Q: What does GGA-PBEsol give for the band of the symmetric C-H stretch of CH3 bonded to C (mixed with the symmetric C-H stretch of CH2 bonded to C and O; one mode per cell) at the reacting site after the step O-H* + SiMe3(OEt) → O-SiMe2(OEt)* + CH4 on a-SiO₂ with 4.1 surface OH sites per nm² (cell area 1.5 nm²) (remark: such values missed their lab check in r2SCAN+rVV10; one small patch, and a learned potential made the glass; the product may have lower forms)?
A: The harmonic vibrational frequency is 2958 cm⁻¹.

Q: What does PBEsol on r2SCAN geometries give for Rh diffusion via vacancies in cubic AlOs (Pm3̄m, cubic) (substitutional on the Al site, paired with V_Al) (remark: the same calculation in r2SCAN missed its lab check; a lower, disordered structure isn't counted; an upper bound)?
A: The Ea for diffusion at constant cv is 3.63 eV.

Task: estimate the r²SCAN result for an O atom (bonded to 2 Ga and 1 Zn; 3.32 Å from the defect) at interstitial H (charge -1; as a hydroxyl; nearest metals Ga at 2.4 Å, In at 2.7 Å, Ga at 3.0 Å, Ga at 3.3 Å and Ga at 3.4 Å) in amorphous 1:4:1 indium-gallium-zinc oxide (remark: not checked against measurements; a learned potential made the glass; metals trap two of the electrons, and in HSE06 such forms are almost never as stable as charge +1; includes a lasting rearrangement of the glass; without the cell's charged background, about 0.2 eV higher per unit of positive charge; with the core hole its sign may differ).
Answer: initial-state O 1s core-level shift (CLS) from the mean O binding energy in the defect-free film 0.21 eV and initial-state contribution to the O 1s binding energy shift, referenced to the same atom with no defect present 0.24 eV

Q: What does HSE06 give for a substitutional Zn dopant paired with Co at an interstitial site in c-Si (charge 0, spin 1/2, about Cs symmetry, nucleus: Co with 1 Zn at 2.40 Å and 9 Si at 2.46 to 2.84 Å, part of the defect and with the most spin) (remark: transition-metal guests' couplings missed their lab check; the ground state is unsure; may be spin-contaminated; the orbital term is left out, and may be large)?
A: The principal component of A(⁵⁹Co) with the smallest absolute value is -166 MHz, the principal component of A(⁵⁹Co) with intermediate magnitude is -170 MHz, the principal value of A(⁵⁹Co) with the largest absolute value is -237 MHz and the core spin-polarization correction to the ⁵⁹Co isotropic hyperfine parameter a_iso is -435 MHz.

Q: What does r²SCAN give for an O atom (bonded to 3 Ga; 3.20 Å from the defect) at an O vacancy (charge 0; the missing O was bonded to 3 Ga; nearest metals Ga at 1.4 Å, Ga at 1.7 Å, Ga at 2.3 Å, Ga at 3.0 Å and Ga at 3.6 Å) in amorphous form of Ga₂O₃ (remark: not checked against measurements; a learned potential made the glass; with the core hole its sign may differ)?
A: The initial-state O 1s core-level shift (CLS) from the mean O binding energy in the defect-free film is 0.20 eV and the initial-state contribution to the O 1s binding energy shift, referenced to the same atom with no defect present is 0.01 eV.

Q: What does rev-vdW-DF2 give for CH₃OH* → CH₂OH* + H* on Ru(101̄5) precovered with 0.6 cymene nm⁻² (1.69 nm² cell, cymene: p-cymene) (remark: this method missed its lab check on clean surfaces' barriers; the search may have missed a lower arrangement of the layer; any barrier to entering the layer is left out)?
A: The transition-state energy referenced to the vapor-phase reactant is -0.57 eV.

Q: What does HSE06 ΔSCF on r2SCAN geometries give for Si on the Hf site paired with W on the Hf site in baddeleyite-type HfO₂ (charge +2, atom: W with 7 O at 1.87 to 2.22 Å, part of the defect) (remark: such values missed their lab check, which had only other elements)?
A: The W 4f core-level shift with respect to W_Hf in the +2 charge state is -0.40 eV.

Task: estimate the LAK on r2SCAN geometries result for a Ga atom (with a share of the trapped electrons; neighbours O at 1.90, 1.90 and 1.94 Å; nearest metal Ga at 2.66 Å; 1.47 Å from the defect) at an O vacancy (charge 0; the missing O was bonded to 1 In and 2 Ga; nearest metals Ga at 1.5 Å, Ga at 1.7 Å, In at 2.2 Å, Ga at 3.5 Å and Ga at 3.6 Å) in amorphous InGaO_x (In/Ga = 1/5) (remark: such values missed their lab check; a learned potential made the glass).
Answer: NQCC C_Q for Ga-71 -21.0 MHz and electric field gradient asymmetry parameter 0.56

Q: What does optB88-vdW//rev-vdW-DF2 give for adsorbed CO₂ on Ir(111) with preadsorbed CO at 3.9 per nm² (surface cell area 1.03 nm²) (remark: the same calculation in rev-vdW-DF2 missed its lab check on clean surfaces)?
A: The adsorbate binding energy (negative = attractive) is -0.26 eV and the coverage-induced change in adsorption energy from the clean surface (positive if weaker) is -0.04 eV.

Q: What does r²SCAN give for Cu on the Ga site paired with Si on the Ga site in zinc-blende AsGa (F4̄3m, cubic) (charge -1, Cs symmetry, atom: the defect's Si, with 4 As as neighbours)?
A: The Einstein frequency along the stiffest axis (all other atoms fixed) is 351 cm⁻¹, the Einstein wavenumber along the intermediate principal axis (all other atoms fixed) is 333 cm⁻¹ and the ν̃_E (softest axis, all other atoms fixed) is 331 cm⁻¹.

Task: estimate the RPBE + transition-state theory with a kT/h prefactor result for an O dangling bond (backed by one Al) near the interface of amorphous Al2O3 on monolayer MoS2 (0.9 Å into the amorphous Al2O3 from interface 2, total charge 0, reaction: O-H + H′2 → O-H′ + HH′) (remark: one path at one site in one model; not checked against measurements).
Answer: log10 of the forward rate constant (s⁻¹) from the ZPE-corrected barrier at 125 °C -10.4, log10 of the forward rate constant (s⁻¹) from the ZPE-corrected barrier at 400 °C -0.7, log10 of the ZPE-corrected reverse rate constant in s⁻¹ at 125 °C -10.4 and log10 of the ZPE-corrected reverse rate constant in s⁻¹ at 400 °C -0.6

Task: estimate the harmonic transition-state theory on RPBE//rev-vdW-DF2 result for the reaction CH3CH2I* → C2H5* + I* on Rh(111) precovered with 1.9 (Cp) per nm² (1.57 nm² cell).
Answer: log₁₀(k_−1/s⁻¹), reverse step, per site with θ = 1 for each reacting adsorbate, T = 300 °C -2.7

Task: estimate the DD-r2SCAN result for C on the Si site paired with Hf on the Si site in beta-N₄Si₃ (P6₃/m, hexagonal) (charge-state-specific ground-state geometry) (remark: its two charges lie on unlike sites or axes; not checked against measurements).
Answer: donor level (+/0) above Ev 1.28 eV, pressure coefficient of the (+1/0) transition level relative to the valence band maximum -11 meV/GPa and pressure coefficient of EC − ε(+1/0) 26 meV/GPa

Q: What does HISS give for interstitial C near the interface of SiO2 on the polar faces of 4H-SiC (model 3) (0.6 Å into the amorphous SiO2 from interface 2, the C face, (000-1), of 4H-SiC against SiO2, bonded to 1 C + 1 O at charge +2, bonded to 1 C + 1 H + 1 O + 1 Si at charge -2) (remark: one site in one model; a metastable level in HSE06; includes a wider rearrangement of the stack; the defect moves or rebonds away from this site; the same calculation in HSE06 missed its lab check)?
A: The (-1/-2) charge transition level above the VBM of 4H-SiC is 3.49 eV.

Q: What does HSE06 ΔSCF on r2SCAN geometries give for a Zn atom (neighbours O at 1.87, 2.00, 2.04 and 2.15 Å; nearest metal In at 3.11 Å; 2.43 Å from the defect) at interstitial H (charge +1; as a hydroxyl; nearest metals Zn at 2.4 Å, Zn at 2.5 Å, In at 2.6 Å, Ga at 2.6 Å and Ga at 2.8 Å) in amorphous 4:1:1 indium-gallium-zinc oxide (remark: not checked against measurements; a learned potential made the glass; without the cell's charged background, about 0.2 eV higher per unit of positive charge)?
A: The ΔBE(Zn 2p) relative to the Zn mean in the defect-free film is 0.33 eV.

Q: What does PBEsol on r2SCAN+rVV10 geometries give for an unsupported (101) nanosheet comprising 6 cationic layers of orthorhombic Pca21-Hf₀.₅Zr₀.₅O₂ (polarization along c, alternating Hf and Zr planes, 1×2 supercell, 1 O²⁻ moved from the negative to the positive surface per 74 Å² cell) (remark: not checked against measurements)?
A: The vacuum level of the positively polarized surface relative to the negatively polarized surface is 0.32 eV.

Task: estimate the r2SCAN molecular dynamics result for the recoil ejection of SiCl from the surface of Si₀.₅Ge₀.₅(100)-(2×1) fully H-terminated on the dimers, with 6.5 Cl per nm² on former H sites (surface-normal impulse toward the vacuum on all of SiCl, linked to the slab by 3 Si–Ge bonds, its Si located 2.03 Å below the uppermost atom, 1.22 nm² cell at 0 K) (remark: not checked against measurements; the threshold for a recoil of one of its atoms alone could be quite different).
Answer: minimum recoil energy for ejection 7.35 eV and threshold recoil energy / frozen-atom removal energy 1.31

Q: What does r2SCAN+rVV10 give for SiMe3Cl adsorbed on AlN(10-10), with one NH2 on each top Al and one H on each top N (associative (non-dissociative) adsorption at 1.08 nm⁻²)?
A: The shortest nonbonded distance from Cl of the adsorbed species to H of the substrate surface is 2.83 Å.

Task: estimate the PBEsol ΔSCF on r2SCAN+rVV10 geometries result for a C atom (in C2H3O2; bonded to 3 H and C) of reacted acetic acid (split into C2H3O2 (on Al) and H (on O)) on bare a-Al₂O₃ (adsorbed at an areal density of 0.90/nm²) (remark: not checked against measurements; one small patch, and a learned potential made the glass; other products may be lower).
Answer: C 1s XPS chemical shift referenced to the C atom bonded to C and 3 H in the free AcOH molecule -0.57 eV

Q: What does harmonic transition-state theory on rev-vdW-DF2 give for CHCCHCHO* → CCHCHO* + CH* on Pt(111) (remark: this method missed its lab check on barriers; the saddle has no imaginary mode on a rigid slab)?
A: The base-10 logarithm of the forward reaction rate constant in s⁻¹ at 200 °C is 1.8, the base-10 logarithm of the forward reaction rate constant in s⁻¹ at 300 °C is 3.8, the base-10 logarithm of the forward reaction rate constant in s⁻¹ at 400 °C is 5.1 and the log₁₀(k_−1/s⁻¹), reverse step, per site with θ = 1 for each reacting adsorbate, T = 300 °C is -2.2.

Task: estimate the r2SCAN on HSE06 geometries result for Mn on the Ga site paired with the N vacancy in wurtzite GaN (P6₃mc, hexagonal) (charge +3, spin 2, about Cs symmetry, nucleus: Ga with 4 N at 1.94 to 1.97 Å, 3.34 Å from the atom with the most spin).
Answer: nuclear quadrupole coupling constant (NQCC) of gallium-69 -6.66 MHz and spin density integrated over the atom's Voronoi cell 0.013 electrons

Q: What does LDA on r2SCAN+rVV10 geometries give for an orthorhombic (Pca2_1) Hf₀.₅Zr₀.₅O₂(001) ferroelectric capacitor with N-terminated TiN(111) electrodes at zero bias (single-domain ordered alloy with 8 cation layers, abrupt contacts to rock-salt TiN strained to the film's lattice, zero of polarization at cubic fluorite, polarized toward the top contact, where 1/2 H is added per outermost cation) (remark: not checked against measurements; an electrode reconstructed; an electrode reconstructed in the reference capacitor)?
A: The change in conduction band offset at the top electrode relative to the stoichiometric interface is -0.28 eV.

Task: estimate the ωB97X-D3(BJ) result for the gas-phase conversion of SiH₂F₂ to SiH₃F via protonolysis by H₂ with release of HF.
Answer: entropy of activation at 298 K and 1 bar (singlet pathway, from separated reactants) -112.6 J/(mol K) and ZPE contribution to ΔH‡ relative to the separated reactants on the singlet surface 11.9 kJ/mol

Q: What does PBEsol ΔSCF on r2SCAN+rVV10 geometries give for a Cl atom (in ClF, which has no bond to the surface; bonded to F; accepting 2 H bonds from N) of reacted ClF3 (split into ClF2 (on Ti) and F (on Ti)) on (111) surface of TiN with a full NH overlayer where the next nitrogen layer would lie (adsorbed at an areal density of 1.08/nm²) (remark: not checked against measurements; an idealized termination; other products may be lower; a charge-transfer final state, so the main line may lie higher)?
A: The EB(Cl 2p3/2) + Φ(adsorbate-free surface) − EB(Cl 2p3/2 of Cl bonded to 3 F in gas-phase ClF₃) is -11.07 eV.